Within BLYP, the (001) surface plane of Pd (11.6 Å film) (remark: doubtful: it includes the strain energy of another functional's geometry) is found to have a surface energy of 0.95 J/m². In the lab, Pd (fcc, Fm-3m) shows a mean surface energy of 2.1 J/m².